{"formula": "In2AsSb", "sg": "P-4m2", "case": "at 3 GPa", "xc": "PBE", "lattice parameter a [Å]": 4.445, "lattice parameter c [Å]": 6.282, "crystallographic density Dx [g/cm^3]": 5.704, "average nearest-neighbor distance [Å]": 2.692, "shortest As–neighbor distance in the first coordination shell [Å]": 2.661, "distance from As to its farthest first-shell neighbor [Å]": 2.661}
{"formula": "SnRuSr2O6", "sg": "C2/m", "case": "+1% uniaxial strain along [001]", "xc": "PBE", "lattice parameter a [Å]": 9.861, "length of lattice vector b [Å]": 5.662, "lattice parameter c [Å]": 5.829, "crystallographic density Dx [g/cm^3]": 6.159, "average nearest-neighbor distance [Å]": 2.124, "shortest Sn–neighbor distance in the first coordination shell [Å]": 2.081}
{"formula": "Ga2S2Te", "sg": "I41md", "case": "-1.2% biaxial strain in the (001) plane", "xc": "PBEsol", "lattice parameter a [Å]": 6.993, "lattice parameter c [Å]": 10.22, "crystallographic density Dx [g/cm^3]": 4.400, "average nearest-neighbor distance [Å]": 2.358, "shortest Ga–neighbor distance in the first coordination shell [Å]": 2.309, "distance from Ga to its farthest first-shell neighbor [Å]": 2.555}
{"formula": "Nb2Si3C5", "sg": "R3m", "case": "at 4 GPa", "xc": "PBEsol", "lattice parameter a [Å]": 3.144, "lattice parameter c [Å]": 40.36, "crystallographic density Dx [g/cm^3]": 4.759, "average nearest-neighbor distance [Å]": 1.935, "shortest Si–neighbor distance in the first coordination shell [Å]": 1.884, "distance from Si to its farthest first-shell neighbor [Å]": 1.913}
{"formula": "Sb4SSe2Te3", "sg": "Cm", "case": "-2% biaxial strain in the (001) plane", "xc": "PBE+D3(BJ)", "lattice parameter a [Å]": 19.00, "length of lattice vector b [Å]": 4.040, "lattice parameter c [Å]": 7.247, "crystallographic density Dx [g/cm^3]": 6.365, "average nearest-neighbor distance [Å]": 2.895, "shortest Se–neighbor distance in the first coordination shell [Å]": 2.803}
{"formula": "W6Mo", "sg": "Fmmm", "case": "+1% biaxial strain in the (010) plane", "xc": "PBEsol", "lattice parameter a [Å]": 3.182, "length of lattice vector b [Å]": 4.422, "lattice parameter c [Å]": 31.55, "crystallographic density Dx [g/cm^3]": 17.95, "average nearest-neighbor distance [Å]": 2.724, "shortest W–neighbor distance in the first coordination shell [Å]": 2.724}
{"formula": "TaIrO4", "sg": "P21/c", "xc": "r2SCAN", "lattice parameter a [Å]": 4.993, "length of lattice vector b [Å]": 4.960, "lattice parameter c [Å]": 4.971, "crystallographic density Dx [g/cm^3]": 11.79, "average nearest-neighbor distance [Å]": 2.011, "∠(a, c) of the conventional cell [degrees]": 90.33}
{"formula": "AlTaN", "sg": "P4/nmm", "xc": "PBE", "lattice parameter a [Å]": 2.949, "lattice parameter c [Å]": 9.217, "crystallographic density Dx [g/cm^3]": 9.197, "average nearest-neighbor distance [Å]": 2.321}
{"formula": "Al2Ga4P3As3", "sg": "P3m1", "xc": "r2SCAN", "lattice parameter a [Å]": 3.923, "lattice parameter c [Å]": 19.40, "crystallographic density Dx [g/cm^3]": 4.179, "average nearest-neighbor distance [Å]": 2.398, "shortest As–neighbor distance in the first coordination shell [Å]": 2.422, "distance from As to its farthest first-shell neighbor [Å]": 2.460}
{"formula": "Au3Fe3O8", "sg": "R32", "case": "-2% biaxial strain in the (0001) plane", "xc": "PBE", "lattice parameter a [Å]": 7.669, "lattice parameter c [Å]": 10.06, "crystallographic density Dx [g/cm^3]": 8.620, "average nearest-neighbor distance [Å]": 1.903, "shortest Fe–neighbor distance in the first coordination shell [Å]": 1.820, "distance from Fe to its farthest first-shell neighbor [Å]": 1.918}
{"formula": "VLi8O6", "sg": "R-3", "case": "at 9 GPa", "xc": "PBEsol", "lattice parameter a [Å]": 5.198, "lattice parameter c [Å]": 14.42, "crystallographic density Dx [g/cm^3]": 2.989, "average nearest-neighbor distance [Å]": 1.866, "mean distance between the vanadium site and the 6 closest atoms [Å]": 1.949}
{"formula": "TaWCN", "sg": "Pmm2", "case": "+3% uniaxial strain along [001]", "xc": "PBE", "lattice parameter a [Å]": 2.860, "length of lattice vector b [Å]": 2.929, "lattice parameter c [Å]": 5.252, "crystallographic density Dx [g/cm^3]": 14.75, "average nearest-neighbor distance [Å]": 2.215, "shortest Ta–neighbor distance in the first coordination shell [Å]": 2.249}
{"formula": "ZnHgSeTe", "sg": "R3m", "xc": "PBE", "lattice parameter a [Å]": 4.377, "lattice parameter c [Å]": 21.74, "crystallographic density Dx [g/cm^3]": 6.524, "average nearest-neighbor distance [Å]": 2.646}
{"formula": "Zn3CdS3Te", "sg": "P3m1", "xc": "PBEsol", "lattice parameter a [Å]": 3.991, "lattice parameter c [Å]": 13.16, "crystallographic density Dx [g/cm^3]": 4.869, "average nearest-neighbor distance [Å]": 2.388}
{"formula": "In2Al2PBi3", "sg": "Pmm2", "case": "+2.4% biaxial strain in the (010) plane", "xc": "PBEsol", "lattice parameter a [Å]": 4.579, "length of lattice vector b [Å]": 8.753, "lattice parameter c [Å]": 6.439, "crystallographic density Dx [g/cm^3]": 6.058, "average nearest-neighbor distance [Å]": 2.643, "shortest Bi–neighbor distance in the first coordination shell [Å]": 2.775}
{"formula": "Y2TaNbO8", "sg": "C222", "case": "at 6 GPa", "xc": "PBE", "lattice parameter a [Å]": 5.640, "length of lattice vector b [Å]": 10.89, "lattice parameter c [Å]": 5.640, "crystallographic density Dx [g/cm^3]": 5.557, "average nearest-neighbor distance [Å]": 2.007, "shortest O–neighbor distance in the first coordination shell [Å]": 1.956}